First-principles data

When Ca3Ag2AsP3 [Cm] is calculated with DFT-r2SCAN, the mean distance from the Ag site to its 4 nearest neighbours is 2.578 Å.
When Ag4SnSiS6 [Cm] is calculated with DFT-r2SCAN, the mean distance from the Ag site to its 4 nearest neighbours is 2.554 Å.
We ran DFT-r2SCAN on Ca2AgGe2 [C2/m] and found that its mean distance from the Ag site to its 4 nearest neighbours is 2.725 Å.